Simulation summary

* Sc2ZrNiAu2Al3 in Amm2, (010) surface, 18.7 Å film: HSE06 hybrid DFT calculated band gap 0.00 eV
* TiMoAlC in P6_3mc: HISS calculated band gap 0.00 eV
* SrPd4Si4(101) surface in I4/m, 8.0 Å film: HSE06 hybrid DFT calculated band gap 0.00 eV
* Sc2ZnAl2 in P4/mbm, (100) surface, 9.8 Å film: HSE06 hybrid DFT calculated band gap 0.00 eV
* CaGe2As2 in R-3m, 2D sheet, 2 layers: MS-PBEl calculated band gap 0.19 eV
* ordered PbS0.2Se0.4Te0.4(100) surface in Imm2, 8.8 Å film: r2SCAN meta-GGA calculated band gap 0.94 eV
* ZrPd2Au(100) surface in I4/mmm, 6.0 Å film: DFT (PBEsol) calculated band gap 0.00 eV
* Ru3Co(10-10) surface in P6_3/mmc, 9.1 Å film: vdW-DF-C09 calculated band gap 0.00 eV
* Ba2CdB2O6, slab cut parallel to the (100) plane, about 8 Å thick, with Sr for the outermost Ba: DFT (PBEsol) calculated band gap 2.61 eV
* ordered In0.8Ga0.2P in I-4m2: r2SCAN+D3(BJ) calculated band gap 1.20 eV; vs expt.: In0.8Ga0.2P (alloy, F-43m): band gap 1.54 eV (single crystal, 300 K, direct, absorption)
* thiodithiazyl dichloride in P2_1, 2D sheet, 3 layers: HSE03 calculated band gap 2.16 eV
* AuAlS2 in C2/c, (001) surface, 14.6 Å film: HSE12s calculated band gap 2.29 eV
* ordered Hf0.5ZrTi0.5S3O in C2: HSE06 hybrid DFT calculated band gap 1.60 eV
* WGe2 in Fmmm: HSE06 hybrid DFT calculated band gap 0.00 eV
* LaIr2GaGe in P4/nmm, (100) surface, 8.4 Å film: HSE06 hybrid DFT calculated band gap 0.00 eV
* SrPtZn, (10-10) film, about 12 Å thick (on the ordered crystal's own axes), with La for the outermost Sr: HSE06 hybrid DFT calculated band gap 0.00 eV